crystal, space group, system, lab value, method, result
Zr10Ga4Sn3N, P31m, no spin, -, DFT-r2SCAN, V/N 20.0 Å³/atom
AlInI₃, P2₁/c, -, -, DFT-r2SCAN, net spin moment 0.00 μ_B/atom
Ga₅Ru₂Ge, Pnnm, -, -, DFT-PBEsol, mass density 7.48 g/cm³; E_hull (compound itself excluded from the hull) 54 meV per atom; density of states at the Fermi level 0.74 per eV per atom
Ga₃₂As₈P₂₃N, I222, -, -, r2SCANh, computed energy band gap 1.64 eV
NaSiTe2, P21, -, -, r2SCAN+rVV10, V/N 33.2 Å³/atom
Mg2Sc2Zr6C3N7, Cmmm, -, -, DFT-r2SCAN, rigidity modulus 173 GPa; E 413 GPa
KCa2Au4, I4/mmm, (110) surface, -, DFT-r2SCAN, E_surf 0.50 J m⁻²
RbHfAsSe, P21/m, -, -, DFT-HSE06, "computed smallest direct band-gap energy Eg,dir 0.99 eV; computed band gap with SOC 0.80 eV"
AuLa₂KO₅, P4/mbm, -, -, DFT-r2SCAN, enthalpy of formation -2.48 eV/atom
Co₂Fe₃B₂, Cmmm, -, -, DFT-r2SCAN, mass density 7.60 g/cm³; E_hull (compound itself excluded from the hull) 57 meV per atom; cohesive energy per atom 5.31 eV/atom; density of states at the Fermi level 0.51 per eV per atom
sodium orthovanadate, I4̄2m, -, Na3VO4 (cubic): density = 2.722 g/cm³, DFT-r2SCAN, mass density 2.61 g/cm³; E_hull (compound itself excluded from the hull) 22 meV per atom; cohesive energy per atom 4.73 eV/atom
AlBeAgTe₃, Cm, -, -, r2SCAN+rVV10, mass density 5.32 g/cm³; E_hull (compound itself excluded from the hull) 30 meV per atom; cohesive energy per atom 3.44 eV/atom